{"compound": "Co2RhSi2", "space_group": "P4/mbm", "method": "r²SCAN", "electronic DOS at the Fermi energy [per eV per atom]": 0.64}
{"compound": "low-temperature orthorhombic ammonia borane (NH3BH3)", "method": "r2SCAN+rVV10", "hole effective mass along the b axis [mₑ]": 1.3, "hole effective mass along the a axis [mₑ]": 2.7, "c-axis hole mass mh,c [mₑ]": 3.5}
{"compound": "SrLaFeSnO6", "space_group": "Pc", "method": "r2SCAN+U", "hole effective mass at 10° from the c axis [mₑ]": 2.4, "hole effective mass along the b axis [mₑ]": 3.0, "effective hole mass along a direction tilted 10° from the normal to the b–c plane [mₑ]": 3.2}
{"compound": "Y2Cu6Al", "space_group": "P-3m1", "method": "r²SCAN", "Fermi-level DOS projected onto Y 4d orbitals (per eV per Y atom)": 0.76, "Fermi-level DOS projected onto Cu 3d orbitals (per eV per Cu atom)": 0.094, "Fermi-level DOS projected onto Al 3p orbitals (per eV per Al atom)": 0.47}
{"compound": "Li2ThCl8", "space_group": "C2/m", "method": "r2SCAN+rVV10", "computed electronic band gap [eV]": 2.86}
{"compound": "Zr2Ti3Ge4", "space_group": "P21/c", "method": "r²SCAN", "Bader volume averaged over Zr sites [Å^3]": 15.4, "Bader volume averaged over Ti sites [Å^3]": 11.1, "Bader volume averaged over Ge sites [Å^3]": 22.3}
{"compound": "BaCu5Ga2", "space_group": "Immm", "method": "r²SCAN", "Fermi-level DOS projected onto Ba 5d orbitals (per eV per Ba atom)": 0.66, "Fermi-level DOS projected onto Cu 3d orbitals (per eV per Cu atom)": 0.11, "Fermi-level DOS projected onto Ga 4s orbitals (per eV per Ga atom)": 0.071, "Fermi-level DOS projected onto Ga 4p orbitals (per eV per Ga atom)": 0.73}
{"compound": "SrZnOS", "space_group": "P212121", "method": "r²SCAN", "electron DOS effective mass [mₑ]": 0.30, "conduction band effective density of states Nc at 300 K [cm^-3]": 4.1e+18, "energy difference between the first and second conduction bands [eV]": 1.45, "effective mass of a hole (m*h) [mₑ]": 1.8, "hole DOS effective mass [mₑ]": 2.8, "VB effective density of states at 300 K [cm^-3]": 1.2e+20}
{"compound": "Y3Al", "space_group": "Immm", "method": "r²SCAN", "electronic DOS at the Fermi energy [per eV per atom]": 0.84}
{"compound": "LaY3Au4", "space_group": "R-3m", "method": "r²SCAN", "Fermi-level DOS projected onto La 5d orbitals (per eV per La atom)": 0.85, "Fermi-level DOS projected onto La 4f orbitals (per eV per La atom)": 0.091, "Fermi-level DOS projected onto Y 4d orbitals (per eV per Y atom)": 0.56, "Fermi-level DOS projected onto Au 5d orbitals (per eV per Au atom)": 0.068}
{"compound": "V4Al3", "space_group": "I4/mmm", "method": "r²SCAN", "net magnetic moment μ [μB/atom]": 0.00}
{"compound": "Eu2B5O9(OH)·H2O", "space_group": "P1", "method": "r²SCAN", "electron DOS effective mass [mₑ]": 0.37, "conduction band effective density of states Nc at 300 K [cm^-3]": 5.6e+18, "splitting between the lowest CB and the next like-spin CB [eV]": 1.06, "energy distance to the bottom of the conduction band of opposite spin [eV]": 0.18, "splitting between the top valence band and the next same-spin band [eV]": 0.00}
{"compound": "FrPtP", "space_group": "P21/c", "method": "r2SCAN+rVV10", "electric field gradient Vzz at Fr [×10²¹ V/m²]": -17.5, "Fr-site field-gradient asymmetry parameter": 0.91, "electric field gradient Vzz at P [×10²¹ V/m²]": -4.89, "P-site field-gradient asymmetry parameter": 0.25}
{"compound": "C14H9BrN2", "space_group": "P21", "method": "r2SCAN+rVV10", "electric field gradient Vzz at Br [×10²¹ V/m²]": 74.8, "Br-site field-gradient asymmetry parameter": 0.09, "absolute value of eQV_zz/h at the bromine nucleus [MHz]": 558, "highest Br NQR frequency [MHz]": 280}
{"compound": "Y2Fe2Al", "space_group": "P4/mbm", "method": "r²SCAN", "ε″ (interband, 0.5 eV)": 58, "ε″ (interband, 0.75 eV)": 46, "ε″ (interband, 1 eV)": 36, "ε″ (interband, 1.25 eV)": 27, "ε″ (interband, 1.5 eV)": 21, "ε″ (interband, 2 eV)": 21}
{"compound": "K5CrO4F2", "space_group": "Amm2", "method": "r2SCAN+U", "conduction-band effective mass along c [mₑ]": 4.5, "electron effective mass along [010] [mₑ]": 7.6, "electron effective mass along [100] [mₑ]": 24}
{"compound": "Ni3Pt", "space_group": "Pmmn", "method": "r²SCAN", "plasma frequency [eV]": 5.36, "rms Fermi velocity ⟨v_F²⟩^(1/2) [×10⁵ m/s]": 3.31, "resistivity–mean free path product (ρλ) [×10⁻¹⁶ Ω m²]": 8.00, "minimum plasma energy ħω_p [eV]": 4.85, "largest principal plasma frequency [eV]": 5.68, "resistivity–mean free path product along the best axis [×10⁻¹⁶ Ω m²]": 5.99}
{"compound": "Bi2MgS4", "space_group": "C2/m", "method": "r2SCAN shifted to the HSE06 gap+SOC", "computed absorption onset energy minus bandgap [eV]": 0.12, "direct absorption edge (α = 10 μm⁻¹) [eV]": 2.38, "α at 589 nm (direct transitions only) [per μm]": 3.5, "ideal solar cell efficiency for a 0.5 μm thick absorber with direct absorption only [%]": 22.8}
{"compound": "K3USe4", "space_group": "P2/c", "method": "r2SCAN+rVV10", "volume per atom [A^3/atom]": 31.5}
{"compound": "farringtonite-type Co3(PO4)2", "method": "r2SCAN+U", "Bader partial charge averaged over Co sites [e]": 1.47, "Bader partial charge averaged over P sites [e]": 3.88, "Bader partial charge averaged over O sites [e]": -1.52}
{"compound": "BaLa2Cu6", "space_group": "P6/mmm", "method": "r²SCAN", "elastic constant C11 [GPa]": 91.0, "elastic constant C12 [GPa]": 62.5, "elastic constant C13 [GPa]": 44.4, "elastic constant C33 [GPa]": 70.8, "elastic constant C44 [GPa]": 17.1}
{"compound": "C17H11ClO2", "space_group": "P21", "method": "r2SCAN+rVV10", "3p orbital population per Cl atom (occupied states)": 5.0, "occupied Cl 3p band centre relative to the VBM [eV]": -3.71}
{"compound": "Ba2CaCuSb2F14", "space_group": "C2/c", "method": "r2SCAN+U", "absolute local spin moment on Cu including SOC [μB]": 0.78, "total spin mag. moment incl. SO coupling [μB per formula unit]": 1.00}
{"compound": "LiU2PuS4", "space_group": "P2/m", "method": "r²SCAN", "net magnetic moment μ [μB/atom]": 0.00}
{"compound": "half-Heusler LiGaSi", "method": "r²SCAN", "Bader partial charge averaged over Li sites [e]": 0.86, "Bader partial charge averaged over Ga sites [e]": -0.29, "Bader partial charge averaged over Si sites [e]": -0.57}
{"compound": "Mn2Ta2O7", "space_group": "C2/m", "method": "r2SCAN+U", "hole effective mass along the b axis [mₑ]": 5.3, "hole effective mass along the a axis [mₑ]": 11}
{"compound": "MoFeP", "space_group": "P21/m", "method": "r²SCAN", "NN Fe–P separation [Å]": 2.18, "NN Mo–P separation [Å]": 2.38}
{"compound": "Cs2Hg2SnBr4", "space_group": "I4/mmm", "method": "r2SCAN+rVV10", "total DOS at the Fermi energy calculated with SOC [per eV per atom]": 0.05}
{"compound": "Mg2Cr3VS8", "space_group": "R-3m", "method": "r²SCAN", "Bader volume averaged over Mg sites [Å^3]": 6.4, "Bader volume averaged over Cr sites [Å^3]": 9.8, "Bader volume averaged over V sites [Å^3]": 9.9, "Bader volume averaged over S sites [Å^3]": 26.7}
{"compound": "Mg2Pt6B", "space_group": "P4/mmm", "method": "r²SCAN", "ε″ (interband, 0.5 eV)": 53, "ε″ (interband, 0.75 eV)": 21, "ε″ (interband, 1 eV)": 22, "ε″ (interband, 1.25 eV)": 39, "ε″ (interband, 1.5 eV)": 53, "ε″ (interband, 2 eV)": 34}
{"compound": "YAgIn", "space_group": "P-62m", "method": "r²SCAN", "λ at the reflectance dip [nm]": 460, "reflectance at the local minimum of the reflection spectrum [%]": 45}
{"compound": "Ag7MgF12", "space_group": "R-3", "method": "r²SCAN", "compression modulus [GPa]": 22}